Calculated properties

| Crystal | Symmetry | Theory | Result |
|---|---|---|---|
| C₁₅H₁₉NO₂ | No. 2 | r2SCAN+rVV10 | average QTAIM charge of C 0.20 e; average QTAIM charge of H 0.03 e; average QTAIM charge of O -1.19 e; average QTAIM charge of N -1.26 e |
| ScMg₂In₅ | No. 139 | DFT (r2SCAN) | Sc 3d orbital occupancy per atom 2.0; centroid of the occupied Sc 3d PDOS (EF = 0) -1.70 eV; In 5s orbital occupancy per atom 1.3; centroid of the occupied In 5s PDOS (EF = 0) -5.43 eV; In 5p orbital occupancy per atom 2.3; centroid of the occupied In 5p PDOS (EF = 0) -3.26 eV |
| AgZn₈Ga₂ | No. 12 | DFT (r2SCAN) | absorption cross section per unit volume of a small sphere in water from 400 to 700 nm 6.6 μm²/μm³; absorption cross section per unit volume of a small sphere in water from 700 to 1350 nm 1.6 μm²/μm³ |
| Ba₂MnGaSe₅ | No. 36 | r2SCAN+rVV10 | Ba 5p orbital occupancy per atom 6.0; centroid of the occupied Ba 5p PDOS (EF = 0) -12.65 eV; Mn 3d orbital occupancy per atom 5.3; centroid of the occupied Mn 3d PDOS (EF = 0) -3.35 eV; Ga 4s orbital occupancy per atom 1.0; centroid of the occupied Ga 4s PDOS (EF = 0) -7.55 eV |
| Na₃Tl₂NiO₆ | No. 12 | r2SCAN+U | average QTAIM charge of Na 0.87 e; average QTAIM charge of Tl 1.49 e; average QTAIM charge of Ni 1.43 e; average QTAIM charge of O -1.17 e |
| CdMn2Br6 | P-31m | r2SCAN+U+rVV10 | average electron effective mass 0.45 m_0 |
| MgNi₂TeO₆ | No. 14 | r2SCAN+U shifted to the HSE06 gap | refractive index along the b axis at 589 nm 1.97; refractive index approximately perpendicular to (001) at a wavelength of 589 nm 2.00; index of refraction at 6° to the a-axis for a wavelength of 589 nm 2.02 |
| MgTaPt₂ | No. 25 | DFT (r2SCAN) | resistivity–mean free path product along the worst axis 12.3 ×10⁻¹⁶ Ω m² |